Computed values

crystal; space group; system; theory; remark; result
In6Sb2Se3S; Amm2; -; GGA-PBEsol; doubtful: the cell and its end members may not have kept one structure; energy relative to the composition-weighted average of In3SbSe2 and In3SbS2 in their I4/mmm forms 1.389 meV atom⁻¹
intermetallic IrPt2; P-3m1; -; GGA-PBEsol; -; "D(E) averaged from about 0.2 eV below to about 0.2 eV above EF 1.528 states/eV per atom; average vF 4.007 10⁵ m/s; free-carrier plasma energy averaged over all directions 7.880 eV; unscreened plasma energy in the basal plane 8.023 eV; c-axis Drude plasma frequency 7.586 eV; ρ0λ averaged over transport directions 4.319 10⁻¹⁶ Ω m²"
intermetallic ZrVGa; I4/mmm; -; r²SCAN; -; average volume per atom 17.2 Å3/atom
ZrCoNiSi2; I-4m2; -; r²SCAN; -; "cell parameter a 3.760 Å; cell length c 9.590 Å; calculated density 6.491 g/cm³; mean nearest-neighbor separation 2.377 Å"
ordered Hf0.75Ti0.25Zn; Im-3m; -; DFT-LDA; -; D(E) averaged from about 0.4 eV below to about 0.4 eV above EF 0.566 states/eV per atom
intermetallic VIr2Zn; P4/mmm; -; PET-OMat-S (machine-learned potential); -; average volume per atom 14.1 Å3/atom
intermetallic ZrHf2Ru3; P4/mmm; -; r²SCAN+SOC; -; D(E) averaged from about 0.2 eV below to about 0.2 eV above EF 0.202 states/eV per atom
Rb2NbSeCl5; I4mm; -; DD-RSH-CAM; -; calculated electronic band gap 3.92 eV
Au3Zn; P4/mmm; -; GGA-PBEsol; -; "D(E) averaged from about 0.2 eV below to about 0.2 eV above EF 0.273 states/eV per atom; average vF 11.54 10⁵ m/s; free-carrier plasma energy averaged over all directions 8.425 eV; unscreened plasma energy in the basal plane 8.398 eV; c-axis Drude plasma frequency 8.480 eV; ρ0λ averaged over transport directions 8.825 10⁻¹⁶ Ω m²"
Al3BAs2P2; Fmm2; -; PET-OMat-S (machine-learned potential); -; bulk modulus K 87 GPa
intermetallic Au5Cu3; P4/mmm; -; HSE; doubtful: it includes the strain energy of another functional's geometry; E_form -0.07 eV/atom
intermetallic YZn2Al3; P6/mmm; -; HSE; -; calculated electronic band gap 0.00 eV
Ca2ZnO3 (calcium zinc oxide); Cmc21; -; PET-OMat-S (machine-learned potential); -; "isotropic shear modulus μ (Hill approximation) 30.96 GPa; Young's modulus (Voigt–Reuss–Hill average) 83.29 GPa; Poisson's ratio (Hill) 0.345; polycrystalline P-wave velocity 6.091 km/s; transverse sound velocity vt of the polycrystalline aggregate 2.963 km/s; Debye temperature (elastic) 400.2 K"
tetragonal VIr; -; sheared by +3.6% between the [110] and [001] axes; PBEsol+D3(BJ)-ATM; without LO-TO splitting; highest-frequency Γ mode without LO–TO splitting 268 cm⁻¹
Zr3NiN (zirconium nickel nitride); Cmcm; -; optPBE-vdW; -; D(E) averaged from about 0.2 eV below to about 0.2 eV above EF 0.545 states/eV per atom
intermetallic Y2Pt2Au; Immm; -; PET-OMat-S (machine-learned potential); -; "isotropic shear modulus μ (Hill approximation) 30.32 GPa; Young's modulus (Voigt–Reuss–Hill average) 83.21 GPa; Poisson's ratio (Hill) 0.372; polycrystalline P-wave velocity 3.554 km/s; transverse sound velocity vt of the polycrystalline aggregate 1.603 km/s; Debye temperature (elastic) 193.5 K"
CsNaTe (cesium sodium telluride); P-6m2; -; vdW-DF3-opt1; without LO-TO splitting; highest-frequency Γ mode without LO–TO splitting 190 cm⁻¹
AgAuTlBiCl6; R3; -; DFT-LDA; doubtful: it includes the strain energy of another functional's geometry; energy relative to the composition-weighted average of Ag2TlBiCl6 and Au2TlBiCl6 in their R3 forms -19.95 meV atom⁻¹
Zr2PdSb3; P-4m2; -; AM05; -; calculated electronic band gap 0.00 eV
TiSi (titanium silicide); P4/mmm; using the TiAl cell parameters; r²SCAN; -; D(E) averaged from about 0.2 eV below to about 0.2 eV above EF 0.538 states/eV per atom
TiWS2Te2; P3m1; -; DFT-LDA; -; D(E) averaged from about 0.2 eV below to about 0.2 eV above EF 0.401 states/eV per atom
intermetallic TaMo; Imma; -; r²SCAN+SOC; -; average volume per atom 16.7 Å3/atom
intermetallic Ta2TiNi6Al3; Immm; -; HSE; -; average volume per atom 12.9 Å3/atom
MoAs2 (molybdenum arsenide); C2/m; under biaxial strain of +0.8% in the (001) plane; HSE; -; "D(E) averaged from about 0.2 eV below to about 0.2 eV above EF 0.192 states/eV per atom; total energy per atom referenced to zero strain 2.143 meV atom⁻¹; average in-plane stress (tensile positive) 2.578 GPa"
LaGaF6 (lanthanum gallium fluoride); R-3; -; r²SCAN; doubtful; "average high-frequency dielectric constant 1.983; isotropically averaged refractive index n(λ → ∞) 1.408"
HfSiGe2O8; P2/m; -; GGA-PBEsol; without LO-TO splitting; highest-frequency Γ mode without LO–TO splitting 844 cm⁻¹
Sc2Co3Ga; R-3m; -0.5% uniaxial strain along [1-100]; HSE; -; lowest optical phonon frequency at Γ (imaginary shown as negative) 92.16 cm⁻¹
Sc3FeO (scandium iron oxide); Pm-3m; -; LDA+U+SOC; -; "D(E) averaged from about 0.2 eV below to about 0.2 eV above EF 1.353 states/eV per atom; largest atomic spin magnetic moment 3.127 μB; largest orbital moment magnitude on any atom 0.034 μB"
VTaNbC3 (vanadium tantalum niobium carbide); C2; -; PBEsol+DMFT; -; "highest long-lived on-site d-electron moment in the paramagnetic (PM) phase 0.260 μB; highest instantaneous on-site magnetic moment of the d electrons 1.780 μB; QP mass enhancement 1.182"
KAuS2 (potassium gold sulfide); P4/mbm; -; HSE; -; average volume per atom 25.5 Å3/atom
ScMo2B4 (scandium molybdenum boride); Immm; -; PET-OMAD-S (machine-learned potential); -; average volume per atom 9.8 Å3/atom
Li4NI; R-3m; -; GGA-PBEsol; -; static relative permittivity 11.9